Simulation summary

2×1-reconstructed Si(100) with each dimer atom terminated by one H, reaction Si-H* + MoO2Cl2 → Si-Cl* + MoHO2Cl (ligand's swap with surface hydrogen), surface cell area 1.18 nm² | r2SCAN+rVV10 | ΔE$_{ZPE}$ of the intrinsic activation barrier (adsorbed state → TS): -0.02 eV | ΔE$_{ZPE}$ of the TS with respect to the separated reactants: 0.00 eV | ZPE(adsorbed state before reaction) − ZPE(separated reactants): 0.02 eV | ZPE contribution to the overall reaction energy, with reactants and products both at infinite separation: -0.02 eV